Computed values

| Formula | Symmetry | System | observed | Theory | Remark | Result |
|---|---|---|---|---|---|---|
| NiMnYGe<sub>2</sub> | No. 119 | (100)-oriented surface, 4.0 Å film | - | SevenNet-0 (machine-learned potential) | - | surface energy σ 1.22 J/m^2 |
| AuAl | Pnma | Zn substituting for Al, 25% Zn | - | HISS | - | mean density of states in a window of roughly ±0.4 eV centred on E<sub>F</sub> 0.181 states/eV per atom |
| Ni<sub>2</sub>WTiSi<sub>2</sub> | No. 11 | (010)-oriented surface, 5.4 Å film | - | PET-OMat-S (machine-learned potential) | - | surface energy σ 2.51 J/m^2 |
| Zn<sub>2</sub>HgS<sub>2</sub>Se | No. 156 | Au<sub>Hg</sub> center, 1 in 4 | - | GGA-PBEsol | doubtful: the moment doesn't fit the electron count, so bands are partly filled on this k-mesh | net spin magnetic moment per cell 0.555 Bohr magnetons; maximum local spin moment 0.119 Bohr magnetons |
| Ca<sub>2</sub>Cs<sub>2</sub>PSb | No. 99 | - | - | GGA-PBEsol | - | calculated electronic band gap 1.65 eV |
| AgBiSTe | P4/nmm | (100) surface, 11.7 Å film | - | MS1 | doubtful: it includes the strain energy of another functional's geometry | surface energy σ 0.09 J/m^2 |
| Y<sub>2</sub>CaAs<sub>2</sub> | No. 127 | (100)-oriented surface, 11.6 Å film | - | optB88-vdW | doubtful: it includes the strain energy of another functional's geometry | surface energy σ 1.53 J/m^2 |
| tin dioxide | No. 227 | (001)-oriented surface, 9.0 Å film | - | LAK | doubtful: it includes the strain energy of another functional's geometry | surface energy σ 1.08 J/m^2 |
| Ga<sub>2</sub>Fe<sub>3</sub>Mn<sub>3</sub> | No. 47 | Fe<sub>Ga</sub><sup>0</sup> center, 32-atom cell, from the pure elements | - | SevenNet-l3i5 (machine-learned potential) | doubtful: it relaxed to a cell whose proportions differ from the given one's by over 8% | formation energy E<sub>f</sub> 0.82 eV |
| La<sub>4</sub>Mg<sub>3</sub>Ge | No. 123 | (110)-oriented surface, 13.9 Å film | - | HSE12s | doubtful: it includes the strain energy of another functional's geometry | surface energy σ 0.81 J/m^2 |
| γ-copper(I) iodide | - | (110)-oriented surface, 10.5 Å film | CuI (F-43m): ionisation energy 6 eV (photoemission threshold) | BLYP | - | VBM depth below vacuum 4.46 eV |
| Mo<sub>2</sub>VTiN<sub>4</sub> | No. 156 | - | - | r²SCAN | - | mean density of states in a window of roughly ±0.4 eV centred on E<sub>F</sub> 0.506 states/eV per atom |
| Sr<sub>3</sub>NaSb<sub>2</sub>H | No. 71 | - | - | GGA-PBEsol | - | calculated lowest direct bandgap 0.881 eV |
| Mn13Si3 | Pm-3m | neutral Mn vacancy (site 1 of 4), 32-atom cell, Si-rich | - | PET-OMat-S (machine-learned potential) | - | formation energy E<sub>f</sub> 1.21 eV |
| Zn3S2Te | Imm2 | - | - | HSE | - | calculated lowest direct bandgap 2.121 eV |
| MoBi<sub>6</sub>O<sub>12</sub> | No. 148 | S<sub>O</sub> center (next to 2 Bi), 1 in 24 | - | HSE | doubtful: the cells may differ in a second way, such as a distortion that only some of them made, so their differences needn't come from the stated change | energy of substitution 2.15 eV |
| Ga<sub>6</sub>PAs<sub>2</sub>Sb<sub>3</sub> | No. 156 | O<sub>i</sub><sup>0</sup> center, 48-atom cell | - | AM05 | - | calculated highest occupied to lowest unoccupied eigenvalue gap 0.000 eV |
| ZnRh<sub>4</sub>Hf<sub>2</sub>Sc | No. 166 | - | - | HSE | - | calculated electronic band gap 0.00 eV |
| Bi<sub>2</sub>PdCa<sub>6</sub> | - | (10-10)-cut slab, about 7 Å thick (on the ordered crystal's own axes) | - | r²SCAN | - | vacuum work function 2.93 eV |
| GaLa<sub>2</sub>Te | No. 166 | (11-20)-oriented surface, 10.8 Å film | - | r²SCAN | - | surface energy σ 0.87 J/m^2 |
| Ni<sub>3</sub>Co<sub>8</sub> | No. 12 | - | - | r²SCAN | - | formation enthalpy -0.02 eV atom⁻¹ |
| La2Au6Al | P-3m1 | - | - | HSE | - | mean density of states in a window of roughly ±0.2 eV centred on E<sub>F</sub> 0.360 states/eV per atom |
| AuPtMg<sub>2</sub>Ba | No. 107 | (100)-oriented surface, 8.7 Å film | - | r2SCAN+D3(BJ) | - | surface energy σ 1.05 J/m^2 |
| YGeS | No. 139 | Si<sub>Ge</sub> center, 1 in 10 | - | GGA-PBEsol | - | mean density of states in a window of roughly ±0.4 eV centred on E<sub>F</sub> 0.372 states/eV per atom |